## Pt<sub>2</sub>Sn<sub>3</sub>S<sub>8</sub>Se<sub>2</sub> [P3m1, No. 156], V<sub>S</sub><sup>×</sup> (site 3 of 8), supercell of 60 atoms
r2SCAN+D3(BJ) results
average displacement of first-nearest-neighbor atoms away from the defect site: -0.014 Å
maximum host-atom displacement: 0.770 Å

## Y<sub>3</sub>Si<sub>2</sub> [P4/mbm, No. 127]
HSE06 results
N(E) within ~0.4 eV of E<sub>F</sub>: 0.625 states/eV per atom

## benitoite-type BaSi<sub>4</sub>O<sub>9</sub>, Rh<sub>Si</sub> (4-fold site), 1 in every 8 substituted
MS1 results
total spin moment m<sub>s</sub> of the cell: 0.999 μ_B
largest local spin magnetic moment μ<sub>spin</sub>: 0.536 μ_B

## BiIrS [Pca2<sub>1</sub>, No. 29], (100) face, film thickness 9.2 Å
HSE06 results
remark: doubtful: it includes the strain energy of another functional's geometry
surface energy γ: 1.01 J m-2

## Zr<sub>2</sub>Se [P6<sub>3</sub>/mmc, No. 194], Cl<sub>Se</sub>, 1 in every 8 substituted
HSE12s results
N(E) within ~0.4 eV of E<sub>F</sub>: 0.560 states/eV per atom

## InSiS<sub>3</sub> [C2/m, No. 12], 2D sheet, 2-layer slab
PBEsol+D3(BJ) results
electron effective mass: 0.56 m0

## MoTaN [P4/nmm, No. 129], (110) face, film thickness 8.7 Å
HSE12s results
N(E) within ~0.2 eV of E<sub>F</sub>: 0.345 states/eV per atom

## Ga<sub>2</sub>CoRu [Fm-3m, No. 225], (110) face, film thickness 10.3 Å
MGGAC results
calculated band gap E<sub>g</sub>: 0.00 eV

## AlAu<sub>2</sub>Hf [P6<sub>3</sub>/mmc, No. 194], (10-10) face, film thickness 7.6 Å
r²SCAN results
surface energy γ: 1.72 J m-2

## Ag4Zn [C2/m], Li substituting for Ag (next to 8 Ag and 4 Zn), 1 in 28
r²SCAN results
N(E) within ~0.4 eV of E<sub>F</sub>: 0.255 states/eV per atom

## AlInMg [P4/nmm, No. 129], (100) face, film thickness 9.3 Å
r²SCAN results
electron work function: 3.96 eV

## VMo [Pm-3m], (110) surface, 10.7 Å film
r2SCAN+rVV10 results
electron work function: 4.74 eV